Computed values

When F at a subsurface interstitial site of Mo(100) (1.3 fluorine atoms per nm², in the most stable of the sites lying up to 2.15 Å under the surface) is calculated with rev-vdW-DF2, the frozen-host frequency of the lowest-lying of the three vibrational modes of the fluorine atom is 139 cm^-1, the F vib. freq. (fixed host, 2nd highest of 3 modes) is 155 cm^-1 and the highest of the three vibrational frequencies of F (host atoms fixed) is 425 cm^-1.
When atomic F on the Ni-terminated δ-Ni2Si(100) surface (axes b < a < c, the most weakly bound atom of an adsorbed layer of 9.6 F atoms/nm² (5 per cell), with the others left on the surface, most stable site) is calculated with rev-vdW-DF2 (remark: the layer reconstructs the surface, and other reconstructions may be lower; metastable, as a structure with another adatom moved lies lower), the frozen-host frequency of the lowest-lying of the three vibrational modes of the fluorine atom is 109 cm^-1, the F vib. freq. (fixed host, 2nd highest of 3 modes) is 278 cm^-1 and the highest of the three vibrational frequencies of F (host atoms fixed) is 511 cm^-1.